Simulation summary

compound & symmetry & method & mean Bader basin volume (Mo) [Å³] & mean Bader basin volume (Mn) [Å³] & mean Bader basin volume (Ni) [Å³] \\
\hline
tetragonal intermetallic MoMn$_{2}$Ni$_{9}$ & P4/mmm & r²SCAN & 12.8 & 10.2 & 11.5 \\